r2SCAN+U run on Ca₂FeAlO₅ (No. 11), (001) face, on: anion finished: ΔE_H* (anion site) = -1.80 eV
r2SCAN+rVV10 run on NaInGeSe₄ (No. 23) finished: compression modulus = 21 GPa
r2SCAN+rVV10, harmonic run on TlInCl₂ (No. 225) finished: lowest optical phonon frequency ω_opt(Γ) in r2SCAN (< 0 if imaginary) = 25 1/cm, max. phonon frequency at q = 0 (r2SCAN, without NAC) = 140 1/cm, lowest r2SCAN phonon frequency at zone-boundary points q = G/2 (negative if imaginary) = -21 1/cm, largest imaginary phonon frequency (r2SCAN, given as negative, 0 if none) = -21 1/cm, highest frequency in the r²SCAN phonon dispersion = 173 1/cm
r²SCAN run on Na₃Pd₁₃Si₂ (No. 123) finished: compression modulus = 123 GPa
HSE run on Si₅O₉Te (No. 4) finished: computed direct band gap = 4.22 eV, computed Eg (with SOC) = 4.20 eV
HSE run on RhCuAs (No. 62) finished: magnetic moment = 0.0 μB/atom
r2SCAN+rVV10 run on Tl₄TiO₄ (No. 88) finished: ΔEf = -1.6 eV/atom
r2SCAN+rVV10 run on ordered ZnSn₀.₅Ge₀.₅N₂ (No. 31) finished: volume per atom = 12 Å³ per atom